| Crystal | Space group | System | Method | Remark | Result |
|---|---|---|---|---|---|
| Sc-doped m-Hf0.5Zr0.5O2 (P21/c), 12.5 cat% Sc, with 3.12% compensating O vacancies | - | clamped to the polar phase's (001) plane at +2% biaxial strain, in its own lowest orientation, one quasi-random Hf14Zr14Sc4O62 cell | r²SCAN+rVV10 | - | mean net Bader charge of Sc 2.11 e; mean net Bader charge of Hf 2.71 e; mean net Bader charge of Zr 2.68 e; mean net Bader charge of O -1.35 e |
| the transition state for diffusion of O into the Si-terminated C54-TiSi2(111) surface | - | axes a < b < c, 1.5 O atoms/nm², between its most stable site up to 2.15 Å deep and that 2.15 to 4.3 Å deep | rev-vdW-DF2 | the clean surface is partly reconstructed | signed vertical distance of O above the clean slab's top atoms -2.86 angstrom; distance from the oxygen atom to its nearest silicon neighbor 1.81 angstrom; distance from the oxygen atom to its nearest titanium neighbor 1.96 angstrom; partial charge on O from Bader analysis -1.56 e |
| zinc-blende gallium(III) arsenide | - | silicon at the gallium position next to oxygen at the arsenic position, charge +2 | DFT-r2SCAN | - | average partial charge from Bader analysis of 2 gallium atoms 4.1 Å away from the defect center 0.67 e; net Bader charge of one arsenic atom located 4.3 Å from the centre of the defect -0.65 e; average partial charge from Bader analysis of 2 arsenic atoms 4.6 Å away from the defect center -0.65 e; net Bader charge of one arsenic atom located 4.9 Å from the centre of the defect -0.66 e |
| nitrogen substituting for oxygen in amorphous indium gallium zinc oxide (In:Ga:Zn = 1:4:1) | - | at an O site originally bonded to Ga at 1.81 Å, Ga at 1.91 Å, In at 2.12 Å, Fermi level at the conduction band minimum, against ½N2 and ½O2 | HISS | a learned potential made the glass; not checked against measurements, and a related check on crystals missed; a single hole may be bound too weakly; one site in one model | defect formation energy, q = 0 4.71 eV |
| ScGe | Cmcm | - | RPBE + Boltzmann transport | the same calculation in r2SCAN missed its lab check | electron mean free path λ along a at 295 K, from the ρλ product and the phonon-limited resistivity 7.64 nm; electron mean free path λ along b at 295 K, from the ρλ product and the phonon-limited resistivity 8.44 nm; phonon-limited electron mean free path at 295 K along the c axis, calculated as ρλ divided by the phonon-limited resistivity 6.40 nm; current-weighted electron mean free path along the a axis at 295 K 7.84 nm; current-weighted electron MFP along b at 295 K 8.64 nm; current-weighted electron MFP along c at 295 K 7.03 nm |
| amorphous Si3N4 with 4.3 NH2 and 4.3 NH per nm² | - | etch step (*N)3Si(NH2) + HF(g) + NH3(g) → (*N)3SiF + NH3(g) + NH3(g) (HF replacing NH2, with NH3 as the proton's relay), at the Si that starts bonded to N at 1.72, N at 1.75, N at 1.77 and N at 1.77 Å, whose 1.72 Å bond breaks, 1.16 nm² cell | transition-state theory on r²SCAN+rVV10 | this method missed its lab check on barriers; a lower adsorbed state, with the proton already passed, may exist; a proton is already shared or passed in the adsorbed state; its edge-sharing tetrahedra may be unusually reactive; one patch of a glass that a learned potential made; one site of one small amorphous model; the surface is metastable, as it has a lower form | log₁₀ of the surface reaction rate constant k (s⁻¹) from the adsorbed state at 25 °C -8.1; log₁₀ of the surface reaction rate constant k (s⁻¹) from the adsorbed state at 250 °C 0.6; log₁₀ of the surface reaction rate constant k (s⁻¹) from the adsorbed state at 600 °C 5.3 |
| a-MoO3 surface (4.1 OH nm⁻²) representing the native oxide of molybdenum | - | tricarbonyl(trimethylenemethane)ruthenium adsorbed on a full inhibitor layer of (dimethylamino)trimethylsilane (bound by SiMe3(NMe2) + H* → SiC3H9* + C2H7N; 2.7 per nm²), less one molecule per cell,, 1.46 nm² cell, gas at 10 Pa | transition-state theory on HSE06-D3(BJ)//r²SCAN+rVV10 | not checked against measurements; a structure isn't fully relaxed; one patch of a glass that a learned potential made; with estimated vibrations | lg θeq for molecular adsorption at 250 °C, with no reactions considered -6.9 |
| gaseous Ru(CO)4(SMe2) | - | name: tetracarbonyl(dimethyl sulfide)ruthenium | ωB97M-V without VV10//ωB97X-D3(BJ) | - | dipole moment μ 4.69 D |
| the aqueous cleavage of the Si-O bond of SiF3-OSi(OH)3 (a cluster model of SiO2) by OH⁻ | - | 3 further explicit waters, etchant at 1 mol/L, associative path | r²SCAN-D4/SMD//B3LYP-D4 | this method missed its lab check; the change with temperature is unreliable | log10 of the reaction rate per bond in 1/s from the Eyring equation at 80 °C with 1 M etchant 3.9 |
| InGaZnO4 | P2/m | N on O's site next to Zn on Ga's site, Ga and Zn ordered in rows, charge +1, spin 1/2, on the O site with 2 Ga and 2 Zn at a mean 1.99 Å, about Cs symmetry, nucleus: O with 1 N at 1.35 Å and 1 In at 2.14 Å, 1.35 Å from the atom with the most spin | DFT-HSE06 | this charge is never the stable one | p-projected spin magnetization within the atom's PAW sphere 0.276 electrons |
| second transition state in the aqueous cleavage of the Si-C bond of Si(OH)3-CH2CH2SiH3 (a cluster model of SiC or SiCO) by OH⁻ | - | 3 further explicit waters, etchant at 1 mol/L, associative path; at this point: Si-C breaks and H transfer | B3LYP-D4/C-PCM | - | internuclear distance of the scissile Si–C bond to the leaving group 2.790 angstrom; unsigned wavenumber of the imaginary mode 339 cm^-1 |
| the second transition state in the aqueous cleavage of the Si-Br bond of SiH2(SiH3)-Br (a cluster model of silicon after a halogen's etch) by water (helped by HF) | - | 3 further explicit waters, etchant at 1 mol/L, associative path; at this point: Si-Br breaks and 2 H transfers | B3LYP-D4/C-PCM | - | internuclear distance of the scissile Si–Br bond to the leaving group 2.958 angstrom; unsigned wavenumber of the imaginary mode 441 cm^-1 |